When Sr2PdSn2O8 (space group C2/m) is calculated with DFT (r2SCAN), the vibrational frequency with the highest IR intensity is 463 cm-1, the IIR of the strongest band is 1979 km/mol, the sum of IR intensities is 7340 km/mol and the wavenumber of the highest-lying longitudinal polar phonon is 658 cm-1.
When Al2Te2Se (space group #44) is calculated with r²SCAN+rVV10 and r²SCAN, the vibrational frequency with the highest IR intensity is 267 cm-1, the IIR of the strongest band is 542 km/mol, the sum of IR intensities is 1638 km/mol and the wavenumber of the highest-lying longitudinal polar phonon is 413 cm-1.
We ran r²SCAN and HSE06 on Co2MnS4 (space group #227) and found that its vibrational frequency with the highest IR intensity is 378 cm-1, its IIR of the strongest band is 177 km/mol, its sum of IR intensities is 318 km/mol and its wavenumber of the highest-lying longitudinal polar phonon is 382 cm-1.
When Y4C3 (space group #220) is calculated with DFT (r2SCAN), the vibrational frequency with the highest IR intensity is 250 cm-1, the IIR of the strongest band is 6298 km/mol, the sum of IR intensities is 16181 km/mol and the wavenumber of the highest-lying longitudinal polar phonon is 583 cm-1.
When Ni(C2H8N2)(C2O4) (space group #12) is calculated with r²SCAN+rVV10 and HSE06, the vibrational frequency with the highest IR intensity is 1643 cm-1, the IIR of the strongest band is 1890 km/mol, the sum of IR intensities is 5413 km/mol and the wavenumber of the highest-lying longitudinal polar phonon is 3482 cm-1.
We ran r²SCAN and HSE06 on Y3NiAlS7 (space group #173) and found that its vibrational frequency with the highest IR intensity is 217 cm-1, its IIR of the strongest band is 1285 km/mol, its sum of IR intensities is 5971 km/mol and its wavenumber of the highest-lying longitudinal polar phonon is 503 cm-1.
When GdMoO4Cl (space group #12) is calculated with r²SCAN and HSE06, the vibrational frequency with the highest IR intensity is 765 cm-1, the IIR of the strongest band is 1533 km/mol, the sum of IR intensities is 5579 km/mol and the wavenumber of the highest-lying longitudinal polar phonon is 1000 cm-1.
When CoSnO3 (space group #161) is calculated with r²SCAN+U and PBEsol+U, the vibrational frequency with the highest IR intensity is 402 cm-1, the IIR of the strongest band is 1244 km/mol, the sum of IR intensities is 3350 km/mol and the wavenumber of the highest-lying longitudinal polar phonon is 682 cm-1.
We ran r²SCAN+rVV10 and r²SCAN on BiAsTeSe2 (space group #160) and found that its vibrational frequency with the highest IR intensity is 70 cm-1, its IIR of the strongest band is 3210 km/mol, its sum of IR intensities is 3789 km/mol and its wavenumber of the highest-lying longitudinal polar phonon is 212 cm-1.
We ran DFT (r2SCAN) on AgZn2BO4 (space group #121) and found that its vibrational frequency with the highest IR intensity is 869 cm-1, its IIR of the strongest band is 2425 km/mol, its sum of IR intensities is 5474 km/mol and its wavenumber of the highest-lying longitudinal polar phonon is 972 cm-1.
When ZnIn2Se3S (space group #1) is calculated with r²SCAN+rVV10 and r²SCAN, the vibrational frequency with the highest IR intensity is 306 cm-1, the IIR of the strongest band is 266 km/mol, the sum of IR intensities is 1483 km/mol and the wavenumber of the highest-lying longitudinal polar phonon is 327 cm-1.
When Nd2Co(SO4)2(TeO3)2 (space group #2) is calculated with r²SCAN+U and HSE06, the vibrational frequency with the highest IR intensity is 1167 cm-1, the IIR of the strongest band is 2295 km/mol, the sum of IR intensities is 14394 km/mol and the wavenumber of the highest-lying longitudinal polar phonon is 1228 cm-1.
When CsI3 (space group #62) is calculated with r²SCAN+rVV10 and r²SCAN, the vibrational frequency with the highest IR intensity is 151 cm-1, the IIR of the strongest band is 61.0 km/mol, the sum of IR intensities is 226 km/mol and the wavenumber of the highest-lying longitudinal polar phonon is 163 cm-1.
We ran r²SCAN+U and HSE06 on CaFe4(PO4)4 (space group #1) and found that its vibrational frequency with the highest IR intensity is 1012 cm-1, its IIR of the strongest band is 2634 km/mol, its sum of IR intensities is 19447 km/mol and its wavenumber of the highest-lying longitudinal polar phonon is 1204 cm-1.
We ran DFT (r2SCAN) on cubic perovskite KCdF3 and found that its vibrational frequency with the highest IR intensity is 444 cm-1, its IIR of the strongest band is 496 km/mol, its sum of IR intensities is 939 km/mol and its wavenumber of the highest-lying longitudinal polar phonon is 501 cm-1.
We ran r²SCAN and HSE06 on Ba7Bi(BO3)6 (space group #148) and found that its vibrational frequency with the highest IR intensity is 1132 cm-1, its IIR of the strongest band is 7691 km/mol, its sum of IR intensities is 24061 km/mol and its wavenumber of the highest-lying longitudinal polar phonon is 1329 cm-1.